Computed values

carbon in Fd3̄m, No. 227, (Si_C + Cᵢ) complex, lowest-energy configuration for each charge state / DFT-HSE06 / change in defect formation energy at -1.5% volumetric strain under hydrostatic deformation, charge state 0 850 meV / change in defect formation energy at +1.5% volumetric strain under hydrostatic deformation, charge state 0 -829 meV / strain-induced change in formation energy of the defect in charge state 0, most favourable orientation, (001) biaxial strain of -2% 1230 meV / strain-induced change in formation energy of the defect in charge state 0, most favourable orientation, (001) biaxial strain of +2% -2356 meV / strain-induced shift in formation energy for the lowest-energy defect orientation, uniaxial stress along [110], -1% strain, q = 0 278 meV / strain-induced shift in formation energy for the lowest-energy defect orientation, uniaxial stress along [110], +1% strain, q = 0 -631 meV
4H-carborundum, (Si_C + Oᵢ) complex, lowest-energy configuration for each charge state / DFT-HSE06 (remark: not checked against measurements) / E_f(strained) − E_f(unstrained) for q = -2 at E_F = E_VBM, hydrostatic ΔV/V_0 = -1.5% 533 meV / E_f(strained) − E_f(unstrained) for q = -2 at E_F = E_VBM, hydrostatic ΔV/V_0 = +1.5% -523 meV / strain-induced shift in formation energy under -2% in-plane biaxial strain on (001), q = -2, E_F = E_VBM 978 meV / strain-induced shift in formation energy under +2% in-plane biaxial strain on (001), q = -2, E_F = E_VBM -1360 meV / change in defect formation energy at -1% strain under uniaxial stress along [100] for charge state -2, most favorable orientation, Fermi level at the VBM 87 meV / change in defect formation energy at +1% strain under uniaxial stress along [100] for charge state -2, most favorable orientation, Fermi level at the VBM -308 meV
c-elemental silicon, (In_Si + Se_Si) complex, lowest-energy configuration for each charge state / DFT-HSE06 / E_f(strained) − E_f(unstrained) for q = +1 at E_F = E_VBM, hydrostatic ΔV/V_0 = -1.5% 149 meV / E_f(strained) − E_f(unstrained) for q = +1 at E_F = E_VBM, hydrostatic ΔV/V_0 = +1.5% -146 meV / change in defect formation energy at -2% biaxial strain in the (001) plane, most favorable orientation, charge state +1, Fermi level at the VBM 331 meV / change in defect formation energy at +2% biaxial strain in the (001) plane, most favorable orientation, charge state +1, Fermi level at the VBM -90 meV / change in defect formation energy at -1% strain under uniaxial stress along [110] for charge state +1, most favorable orientation, Fermi level at the VBM 125 meV / change in defect formation energy at +1% strain under uniaxial stress along [110] for charge state +1, most favorable orientation, Fermi level at the VBM -24 meV
α-aluminum(III) oxide in R3̄c, No. 167, (La_Al + Y_Al) complex, lowest-energy configuration for each charge state / DFT-HSE06 (remark: the supercell may bias an open shell's anisotropy; not checked against measurements) / E_f(strained) − E_f(unstrained) for q = +1 at E_F = E_VBM, hydrostatic ΔV/V_0 = -1.5% 721 meV / E_f(strained) − E_f(unstrained) for q = +1 at E_F = E_VBM, hydrostatic ΔV/V_0 = +1.5% -707 meV / strain-induced shift in formation energy under -2% in-plane biaxial strain on (001), q = +1, E_F = E_VBM 2125 meV / strain-induced shift in formation energy under +2% in-plane biaxial strain on (001), q = +1, E_F = E_VBM -1782 meV / change in defect formation energy at -1% strain under uniaxial stress along [100] for charge state +1, most favorable orientation, Fermi level at the VBM 338 meV / change in defect formation energy at +1% strain under uniaxial stress along [100] for charge state +1, most favorable orientation, Fermi level at the VBM -365 meV